Calculations on MgHg3Se4 (Pm) with MACE-MPA-0 (machine-learned potential) yield a bulk modulus of 40 GPa.
With DFT-PBE, we obtain for Ta2V2Rh3Pd9 (P-6m2) a formation energy of -0.39 eV per atom.
Calculations on GaInSSe (#187) (P = 2 GPa) with r²SCAN0 yield a calculated band gap of 2.51 eV.
With MACE-MPA-0 (machine-learned potential), we obtain for CTaTiV (#160) a volume of 13.9 Å³ per atom.
Calculations on IrPdPt₂Si₄ (#6) with WC yield a calculated band gap of 0.00 eV.
With DFT (LDA), we obtain for Nb6Zn7 (R-3m) (-4.5% biaxial strain in the (0001) plane, other dimensions held) a mean distance to the nearest neighbour of 2.486 Å, a shortest distance from Zn to its first shell of neighbours of 2.345 Å and a longest distance from Zn to its first shell of neighbours of 2.861 Å.
Calculations on BiMgNa (#129) with AM05 yield an elastic constant C44 of 9.17 GPa, a Poisson's ratio (Hill average) of 0.268, a longitudinal speed of sound in a polycrystal of 2.907 km/s, a transverse speed of sound in a polycrystal of 1.635 km/s and an elastic Debye temperature of 176.4 K.
Calculations on w-BN (P63mc) (-3% biaxial strain in the (10-10) plane) with DFT-PBEsol yield a calculated band gap of 4.77 eV. When unstrained BN (phase not stated) is measured, the band gap is 6.4 eV (300 K, indirect).
Calculations on Bi₂GeSe₂Te₂ (#160) with rVV10 yield a lowest optical phonon at the zone centre (negative if imaginary) of 31.51 cm⁻¹.
Calculations on ordered Li₀.₈Na₀.₂F (#139) (under +2.25% shear between [001] and [100]) with PET-OMAD-S+D3(BJ) (machine-learned potential) yield an energy relative to the unstrained cell of 0.574 meV/atom and a shear stress of 0.932 GPa.
With GLLB-SC, we obtain for AgBiK₂ (#63) (+0.75% [100] uniaxial strain) a calculated smallest direct gap of 2.200 eV.
Calculations on BiFe₂O₆Sb (#8) (+1% (100) biaxial strain) with DFT-PBE yield a volume of 14.7 Å³ per atom.
Calculations on ordered In₀.₅Sc₀.₅N (#115) with SCAN yield a formation energy of -0.98 eV per atom.
With HSE06@PBE, we obtain for Hf₂IrNbO₈ (#35) a calculated band gap of 2.24 eV.
With DFT-PBE, we obtain for O₆Sc₂SnSr (#155) (P = 8 GPa) a change in volume of -5.989 %.
With DFT-PBE, we obtain for AsBaPPd₂ (#99) a density of 6.906 g/cm³, a mean distance to the nearest neighbour of 2.659 Å, a lattice constant a of 4.348 Å, a lattice constant c of 5.799 Å and a mean distance from the Ba site to its 16 nearest neighbours of 3.552 Å.
With DFT-PBE, we obtain for WMo3N4 (Fmm2) (+1.6% uniaxial strain along [010]) a density of states within about 0.2 eV of the Fermi level of 0.559 states/eV per atom.
With SevenNet-0 (machine-learned potential), we obtain for GdP (Fm-3m) a formation energy of -1.63 eV per atom.
Calculations on Cs₂F₅OV (#63) with DFT-r2SCAN yield a largest spin moment on one atom of 0.000 μB.
Calculations on CrF₁₂IrK₆ (#166) (P = 2 GPa) with PET-OMat-S+D3(BJ) (machine-learned potential) yield a volume of 16.8 Å³ per atom.
With PBE+D4, we obtain for GaK₂NaP₂ (#72) (+3% uniaxial deformation along [010], cell otherwise fixed) a mean electron effective mass of 0.17 electron masses.
Calculations on ordered EuS₀.₅Te₀.₅ (#123) with DFT-PBEsol (remark: doubtful) yield a density of states within about 0.2 eV of the Fermi level of 0.776 states/eV per atom and a spin polarisation near the Fermi level of 82.17 %.
With DFT (LDA), we obtain for BCoNi (#69) a net magnetic moment of 0.23 μB per atom.
With DFT-PBE, we obtain for BGaNP (#156) (P = 5 GPa) a change in volume of -2.988 %.
With AM05, we obtain for PbPtTh (#189) (remark: doubtful: it includes the strain energy of another functional's geometry) a formation energy of -0.72 eV per atom.
Calculations on ordered GaP₀.₅Sb₀.₅ (#115) (-2.4% (001) biaxial strain) with CHGNet 0.3.0+D3(BJ) (machine-learned potential) (remark: doubtful: it relaxed to a cell whose proportions differ from the given one's by over 8%) yield an energy relative to the unstrained cell of 4.000 meV/atom and a mean in-plane stress, positive in tension of -1.209 GPa.
With DFT-r2SCAN, we obtain for Ir₂PdPtSi₄ (#6) (+1.6% (001) biaxial strain) a lattice constant a of 5.554 Å, a lattice constant b of 3.583 Å, a lattice constant c of 5.988 Å, a density of 11.13 g/cm³, a mean distance to the nearest neighbour of 2.412 Å and a shortest distance from Pt to its first shell of neighbours of 2.442 Å.
With rSCAN, we obtain for TaWO4 (Cmmm) a density of states within about 0.2 eV of the Fermi level of 0.482 states/eV per atom.
Calculations on CoNiSi₄ (#123) ((001)-plane biaxial strain: +3%, cell clamped out of plane) with CHGNet 0.3.0 (machine-learned potential) yield an energy relative to the unstrained cell of 22.39 meV/atom and a mean in-plane stress, positive in tension of 7.294 GPa.
Calculations on RuAl (P-6m2) (on the lattice of RuIr) with DFT-PBEsol yield a density of states within about 0.2 eV of the Fermi level of 0.810 states/eV per atom.
With DFT-PBEsol, we obtain for Co₂CuNi₂ (#160) (remark: doubtful: it includes the strain energy of another functional's geometry) a formation energy of 0.05 eV per atom.
Calculations on Cd₂Mg₂S₃Te (#47) with DFT-PBEsol yield a calculated band gap of 0.00 eV.